Computed values

scalar-relativistic r2SCAN predicts that a single gas-phase pair of neutral Br and Ru atoms (lowest-energy electronic state found) has an excitation energy from the lowest to the next electron configuration found at 2.2 Å of 0.10 eV.
scalar-relativistic r2SCAN predicts that a single gas-phase pair of neutral Ag and Ir atoms (lowest-energy electronic state found) has an excitation energy from the lowest to the next electron configuration found at 0.45 Å of 0.06 eV, an excitation energy from the lowest to the next electron configuration found at 0.5 Å of 0.28 eV, an excitation energy from the lowest to the next electron configuration found at 0.6 Å of 0.99 eV, an excitation energy from the lowest to the next electron configuration found at 0.7 Å of 0.22 eV, an excitation energy from the lowest to the next electron configuration found at 0.8 Å of 0.33 eV and an excitation energy from the lowest to the next electron configuration found at 0.9 Å of 0.04 eV.
scalar-relativistic r2SCAN predicts that a single gas-phase pair of neutral Cd and Au atoms (lowest-energy electronic state found) has an excitation energy from the lowest to the next electron configuration found at 1.4 Å of 0.24 eV and an excitation energy from the lowest to the next electron configuration found at 1.5 Å of 0.96 eV.
scalar-relativistic r2SCAN predicts that a single gas-phase pair of neutral Cl and Ru atoms (lowest-energy electronic state found) has an excitation energy from the lowest to the next electron configuration found at 1 Å of 0.33 eV, an excitation energy from the lowest to the next electron configuration found at 1.2 Å of 0.43 eV, an excitation energy from the lowest to the next electron configuration found at 1.3 Å of 0.10 eV, an excitation energy from the lowest to the next electron configuration found at 1.4 Å of 0.04 eV, an excitation energy from the lowest to the next electron configuration found at 1.5 Å of 0.32 eV and an excitation energy from the lowest to the next electron configuration found at 1.6 Å of 0.51 eV.
scalar-relativistic r2SCAN gives a single gas-phase pair of neutral N and Si atoms (lowest-energy electronic state found) (remark: the basis may hold a barely bound electron too tightly) an excitation energy from the lowest to the next electron configuration found at 0.15 Å of 0.19 eV.
scalar-relativistic r2SCAN predicts that a single gas-phase pair of neutral H and Ni atoms (lowest-energy electronic state found) has an excitation energy from the lowest to the next electron configuration found at 0.125 Å of 0.73 eV, an excitation energy from the lowest to the next electron configuration found at 0.15 Å of 0.46 eV, an excitation energy from the lowest to the next electron configuration found at 0.2 Å of 0.07 eV, an excitation energy from the lowest to the next electron configuration found at 0.25 Å of 0.13 eV, an excitation energy from the lowest to the next electron configuration found at 0.3 Å of 0.26 eV and an excitation energy from the lowest to the next electron configuration found at 0.35 Å of 0.36 eV.
scalar-relativistic r2SCAN predicts that a single gas-phase pair of neutral Kr and Hf atoms (lowest-energy electronic state found) has an excitation energy from the lowest to the next electron configuration found at 0.35 Å of 0.99 eV, an excitation energy from the lowest to the next electron configuration found at 0.4 Å of 0.16 eV, an excitation energy from the lowest to the next electron configuration found at 0.45 Å of 0.38 eV, an excitation energy from the lowest to the next electron configuration found at 0.5 Å of 0.03 eV, an excitation energy from the lowest to the next electron configuration found at 0.6 Å of 0.90 eV and an excitation energy from the lowest to the next electron configuration found at 0.7 Å of 0.84 eV.
scalar-relativistic r2SCAN predicts that a single gas-phase pair of neutral Zr and Ta atoms (lowest-energy electronic state found) has an excitation energy from the lowest to the next electron configuration found at 0.35 Å of 0.07 eV, an excitation energy from the lowest to the next electron configuration found at 0.4 Å of 0.49 eV, an excitation energy from the lowest to the next electron configuration found at 0.9 Å of 0.26 eV, an excitation energy from the lowest to the next electron configuration found at 1.2 Å of 0.28 eV, an excitation energy from the lowest to the next electron configuration found at 1.3 Å of 0.56 eV and an excitation energy from the lowest to the next electron configuration found at 1.5 Å of 0.81 eV.